Simulation summary

Compound, Case, Theory, Remark, Result
a free-standing (001) film of 6 cation layers cut from polar orthorhombic (Pca21) ZrO2, "polar axis c, with 4 H2O taken up on each face and 1 × (H⁺ taken off on the positive face and H⁺ added on the negative face) per 27 Å² cell", r2SCAN on r2SCAN+rVV10 geometries, "not checked against measurements; rough, as the bare film leaves this phase", "energy change from the bare film (per cell, taking up H2O, negative if favorable) -8.536 eV"
"slab model of the orthorhombic Pca21 HfO₂ (111) surface (free-standing, 5 cation layers)", "biaxially strained by -3%, positive and negative faces capped with OH⁻ and H⁺ respectively, 1 of each per 42 Å² cell, polar axis [001]", r2SCAN+rVV10, "not checked against measurements; rough, as the bare film leaves this phase", "energy change from the bare film (per pair of charges put on the faces, taking up H2O, negative if favorable) -1.993 eV"
"slab model of the orthorhombic Pca21 Hf₀.₅Zr₀.₅O₂ (001) surface (free-standing, 6 cation layers)", "[001] polar axis, layer-by-layer Hf/Zr ordering, O → 2 F exchange on both faces (2 per face per 26 Å²), faces assigned by as-cut polarity", PBEsol on r2SCAN+rVV10 geometries, "not checked against measurements; the film left that phase as it relaxed, and what it became depends on the search; rough, as the bare film leaves this phase", "energy change from the bare film (per O replaced by 2 F, taking up HF and giving off H2O, negative if favorable) -2.428 eV"